| Formula | Case | Method | Remark | Energy of the heaped or upright form less the flat-lying form [eV] |
|---|---|---|---|---|
| supported Pt_5 cluster on bare TiN(100) | unreacted with the surface | RPBE | the same calculation in r2SCAN+rVV10 missed its lab check; a larger cell may hold a lower, longer shape | 0.01 |